First-principles data

Formula, Case, Method, new Cl–Zr bond length in the product [angstrom], new C–O bond length in the product [angstrom]
clean monoclinic ZrO2(-111) surface, "ligand transfer O* + COCl2 → O-COCl* + Cl*, which hands Cl to a top Zr atom (originally bonded to 6 O), surface area of 1.33 nm² per cell", r2SCAN+rVV10, 2.45, 1.28